harmonic transition-state theory on RPBE//rev-vdW-DF2 gives Ru(10-15): cyclo[C(CHCH2)CHCHCHCHCH]* → cyclo[C(CHCH)CHCHCHCHCH]* + H* a log10 of the forward rate coefficient in s⁻¹ at 200 °C of 4.8, a log10 of the forward rate coefficient in s⁻¹ at 300 °C of 6.1, a log10 of the forward rate coefficient in s⁻¹ at 400 °C of 7.1, a 300 °C reverse rate constant per site at unit coverages, log10(k/s⁻¹) of 6.4 and a log10 of the reactive sticking coefficient at 300 °C of 0.0. harmonic transition-state theory on rev-vdW-DF2 gives the conversion of adsorbed CH3CN and adsorbed oxygen into adsorbed CH2CN and adsorbed OH on Mo(110) (remark: this method missed its lab check on barriers) a log10(kf/s⁻¹) at 200 °C, per site at unit coverages of -5.6, a log10(kf/s⁻¹) at 300 °C, per site at unit coverages of -2.4, a log10(kf/s⁻¹) at 400 °C, per site at unit coverages of -0.1 and a 300 °C reverse rate constant per site at unit coverages, log10(k/s⁻¹) of 9.4.